product complex of the gas-phase protolysis Ni(CH2CHCH2)Cp + PH3 → Ni(PH2)Cp + CH3CHCH2, singlet state | PBE0-D3(BJ)//ωB97X-D3(BJ) (remark: not checked against measurements) | enthalpy change from the free reactants at 298 K -57.5 kJ mol⁻¹
indium gallium oxide (amorphous, 2 In per 1 Ga), Ga atom (bonded to 6 O; to 4 O without the defect; 3.72 Å from the defect) at interstitial H (charge -1; as H on metal; nearest metals In at 1.8 Å, In at 2.0 Å, Ga at 2.4 Å, Ga at 3.3 Å and Ga at 3.6 Å) | HSE06 on r2SCAN geometries (remark: such values missed their lab check; a learned potential made the glass; usually not the lowest form at this charge) | C_Q(⁷¹Ga) 19.3 MHz
α-cristobalite SiO<sub>2</sub>(101) surface with 4.9 single silanol groups per nm², band of the O-H stretch of OH bonded to Hf (the 3rd highest in wavenumber of 3 such; one mode per cell) at the reacting site before the step Hf-O-H* + SiH(NMe2)3 → Hf-O-SiH(NMe2)2* + HNMe2 (earlier: HfCl4 binds at O-H and loses Cl as HCl, then H2O replaces the grafted group's Cl with OH, releasing HCl (three times)), 1.6 nm² supercell | rev-vdW-DF2 (remark: such values missed their lab check in r2SCAN+rVV10) | wave number (harmonic) 3683 cm⁻¹
V_O close to the interface in SiO<sub>2</sub>/Si(001) model 3, 0.9 Å into the Si from interface 1, total charge 0, reaction: among the atoms of Si-Si + NH3, a step that breaks N-H and forms Si-H | r²SCAN (remark: one path at one site in one model; not checked against measurements) | energy change of the reaction (products minus reactants) -0.39 eV
elementary step *SiH<sub>2</sub>Cl → *SiHCl + *H over Sc/Si-terminated ScSi(010) (lattice parameters ordered c < a < b) | harmonic transition-state theory on r2SCAN+rVV10//rev-vdW-DF2 (remark: the same calculation in rev-vdW-DF2 missed its lab check on barriers; the barrier may be far too high, as the top wasn't joined to the reactant; no saddle, as the path falls straight to the products) | 200 °C forward rate constant, log10(k/s⁻¹) 8.0 | 300 °C forward rate constant, log10(k/s⁻¹) 8.8 | 400 °C forward rate constant, log10(k/s⁻¹) 9.3
argutite (GeO<sub>2</sub>), Tc<sub>Ge</sub> defect, total magnetization (μB): 2 for q = +1, 3 for q = 0 | DD-r2SCAN | trap level E<sub>t</sub> − E<sub>v</sub> (+/0) 1.58 eV | trap depth E<sub>c</sub> − E<sub>t</sub> (+/0) 3.42 eV
monoclinic HfO<sub>2</sub>, nearest-neighbor Si<sub>Hf</sub>–W<sub>Hf</sub> pair, M<sub>tot</sub> = 1 μ_B at q = -1, M<sub>tot</sub> = 2 μ_B at q = -2, metastable state at q = -1 | HISS (remark: may be a broken-symmetry spin state; a lower electronic state was found; such values missed their lab check) | Franck–Condon shift d<sub>FC</sub> in charge state -1, from the geometry of charge state -2 1.41 eV | electron–phonon coupling strength (Huang–Rhys factor) in charge state -1, from the geometry of charge state -2 37 | effective phonon energy ħΩ in charge state -1, along the -1/-2 configuration coordinate 33 meV | Franck–Condon shift d<sub>FC</sub> in charge state -2, from the geometry of charge state -1 1.56 eV | electron–phonon coupling strength (Huang–Rhys factor) in charge state -2, from the geometry of charge state -1 50 | effective phonon energy ħΩ in charge state -2, along the -1/-2 configuration coordinate 27 meV
hexagonal Ru (P6<sub>3</sub>/mmc), freestanding 1.17 nm thick membrane with (10-10) surface orientation, made, atomic layers: 10, termination: Ru on both faces, cut 0.78 Å above the adjacent layer, top-face adsorbate: ordered F, 8.7 at./nm² | RPBE on rescaled r2SCAN geometries (remark: functionals differ widely on its moments) | max. site magnetic moment 0.26 μ_B | minimum atomic magnetic moment m<sub>min</sub> (negative when opposite to the largest moment) -0.02 μ_B | signed sum of atomic magnetic moments in the 11-atom cell 0.25 μ_B
baddeleyite (ZrO<sub>2</sub>), nearest-neighbor Ca<sub>Zr</sub>–Cl<sub>O</sub> pair, charge -2, spin 1/2, on the O site with 3 Zr at a mean 2.09 Å, about C1 symmetry, nucleus: Ca with 6 O at 2.21 to 2.45 Å and 1 Cl at 2.66 Å, part of the defect, 3.63 Å from the atom with the most spin | r2SCAN on HSE06 geometries (remark: the isotropic part lacks core polarization) | isotropic hyperfine coupling constant a<sub>iso</sub> of ⁴³Ca 0.14 MHz | anisotropic ⁴³Ca hyperfine constant b (A∥ = a + 2b) 0.05 MHz
gas-phase electron-impact dissociative ionization e + ZrF<sub>4</sub>(CO) → ZrF<sub>3</sub>(CO)⁺ + F + 2e | CCSD(T)//ωB97X-D3(BJ) (remark: not checked against measurements) | reaction threshold energy from thermochemistry at 0 K 13.67 eV
bare WC(0001), ending in W, ordered monolayer of the phosphonic acid C12H27O3P (R-PO(OH)2 → RPO3H* + ½ H2, R = dodecyl), molecular coverage 4.55 nm⁻², 1 per periodic cell | optB88-vdW on rev-vdW-DF2 geometries (remark: not checked against measurements; noisy by about 0.05 eV) | work function of the bare surface 5.07 eV
the reaction Ir(EtCp)(chd)(g) + 7/2 N2H4(g) → Ir(s) + C6H6(g) + 7 HCN(g) + 9 H2(g), chd: 1,3-cyclohexadiene | optB88-vdW//rev-vdW-DF2 (remark: this method missed its lab check, putting depositions too far uphill) | electronic energy of reaction 7.17 eV | Gibbs reaction energy at 200 °C, all gases at 1 bar each -3.67 eV | Gibbs reaction energy at 300 °C, all gases at 1 bar each -5.42 eV | Gibbs reaction energy at 400 °C, all gases at 1 bar each -7.19 eV
indium gallium oxide (amorphous, 1 In per 2 Ga), O atom (of a hydroxyl; neighbours Ga at 1.91 Å (which has 5 O), Ga at 2.07 Å (5 O), In at 2.31 Å (6 O); H at 1.003 Å; 1.0 Å from the defect) at interstitial H (charge +1; as a hydroxyl; nearest metals Ga at 2.3 Å, Ga at 2.5 Å, Ga at 2.6 Å, In at 2.8 Å and In at 2.9 Å), 1 eV smearing, energy calibration from the experimental ZnO peak position | r2SCAN with a full core hole (remark: such values missed their lab check; a learned potential made the glass) | rising-edge energy at 0.25 Mb in the O K-edge absorption spectrum 534.57 eV | normalized first moment of the O K-edge XAS spectrum over 528–548 eV 539.77 eV | E<sub>peak</sub> (O K-edge XAS, peak 1 of 2) 538.2 eV | hν at the 2nd of 2 O K-edge absorption maxima 540.0 eV
amorphous Ga-Zn oxide (Ga:Zn = 2:1), Ga atom (bonded to 4 O; 2.36 Å from the defect) at interstitial H (charge -1; as a hydroxyl; nearest metals Ga at 2.4 Å, Ga at 2.6 Å, Ga at 2.9 Å, Zn at 3.0 Å and Ga at 3.1 Å) | HSE06 on r2SCAN geometries (remark: such values missed their lab check; a learned potential made the glass; metals trap two of the electrons) | C_Q(⁷¹Ga) 11.0 MHz
Cr solute atom in the [001]-tilt Σ5 (210) symmetric grain boundary of bcc Mo, Mo substitutional site, 1.0 Å off the boundary plane, 1 solute/0.89 nm² | r²SCAN (remark: this method missed its lab check) | segregation energy ΔE<sub>seg</sub> from a bulk Mo substitutional site (negative if bound) -0.27 eV
transition state of the gas-phase oxidative addition Cu(hfac) + CH3OH → CuH(CH3O)(hfac), singlet path; hfac: hexafluoroacetylacetonate | ωB97X-D3(BJ) | O-H distance (breaking bond) 1.95 Å | O-H Mayer bond order (breaking bond) 0.12 | forming Cu–O bond length 1.76 Å | BO_Mayer(Cu–O) of the forming bond 0.95 | forming Cu–H bond length 1.41 Å | BO_Mayer(Cu–H) of the forming bond 0.77